DFT results

According to Boltzmann equation in the hybrid HSE06, beta-chromic phosphate in Cmcm, #63 (remark: without scattering by spins) has a lattice thermal conductivity anisotropy ratio κ$_{max}$/κ$_{min}$ at room temperature (BTE, HSE06) of 1.34, a lowest directional lattice thermal conductivity at room temperature from the Boltzmann transport equation with HSE06 of 27.22 W/(m K) and an orientation-averaged phonon thermal conductivity at room temperature calculated with the HSE06 hybrid functional of 30.75 W/(m K).